{"formula": "MoWO₄", "sg": "P-42₁m", "xc": "GGA-PBEsol", "stiffness matrix element C33 [GPa]": 448.1, "stiffness matrix element C44 [GPa]": 134.6, "ν_VRH": 0.291}
{"formula": "CaAl₂Sb₂", "sg": "R-3m", "xc": "GGA-PBEsol", "stiffness matrix element C33 [GPa]": 69.36, "stiffness matrix element C44 [GPa]": 27.56, "ν_VRH": 0.268, "polycrystalline longitudinal elastic wave velocity v_l [km/s]": 4.571, "polycrystalline transverse sound velocity [km/s]": 2.575, "Debye temperature derived from elastic moduli [K]": 280.9}
{"formula": "Sc₃Ru₂Al", "sg": "P4/mmm", "xc": "SG4", "stiffness matrix element C33 [GPa]": 157.3, "stiffness matrix element C44 [GPa]": 62.26, "ν_VRH": 0.288, "polycrystalline longitudinal elastic wave velocity v_l [km/s]": 5.820, "polycrystalline transverse sound velocity [km/s]": 3.175, "Debye temperature derived from elastic moduli [K]": 409.6}
{"formula": "La3As2P", "sg": "P-3m1", "xc": "GGA-PBEsol", "stiffness matrix element C33 [GPa]": 112.2, "stiffness matrix element C44 [GPa]": 59.22, "ν_VRH": 0.253, "polycrystalline longitudinal elastic wave velocity v_l [km/s]": 4.695, "polycrystalline transverse sound velocity [km/s]": 2.699, "Debye temperature derived from elastic moduli [K]": 294.2}